Formula; Space group; System; Method; Remark; ΔE_sub [eV]
rock-salt MgSe; -; Be_Mg, 1 in 27; PET-MAD-S 1.6 (machine-learned potential); -; 2.31
Hf2PtV3; R-3m, No. 166; Zn_Pt, 1 in 4; r²SCAN+rVV10; -; 2.51
Ag2Cu5Ni; Pmmm, No. 47; Li_Cu (next to 2 Ag and 10 Cu), 1 in 20; r²SCAN+rVV10; -; -0.19
Sr2SnO4; Cmce; Bi substituting for Sn, 1 in 4; WC; doubtful: it includes the strain energy of another functional's geometry; 2.91
Y3Pt2Ni; P21/m; Sc substituting for Y (next to 1 Ni and 6 Pt), 1 in 12; BEEF-vdW; doubtful: it includes the strain energy of another functional's geometry; 0.22
KLaO2; P6_3/mmc, No. 194; Ca_K, 1 in 8; r²SCAN+D3(BJ)-ATM; -; 0.45
CoI2O6; P2_1, No. 4; N_O (site 1 of 6), 1 in 24; r²SCAN+rVV10; doubtful: it includes the strain energy of another functional's geometry; 3.86
AsS6Sb3; P2_1/m, No. 11; Br_S (site 3 of 6), 1 in 24; LDA; doubtful: it includes the strain energy of another functional's geometry; -0.46
GeNiZr half-Heusler; -; Sb_Ge, 1 in 8; PET-MAD-S 1.6 (machine-learned potential); -; 0.04
PdAl2; Fm-3m; Ag substituting for Pd, 1 in 8; r²SCAN+rVV10; -; 1.78
AuPt8; I4/mmm, No. 139; Pd_Pt (next to 1 Au and 11 Pt), 1 in 24; r2SCAN; -; -0.13
PdSe2; Pbca, No. 61; Ru_Pd, 1 in 8; PET-MAD-S 1.6 (machine-learned potential); -; -0.34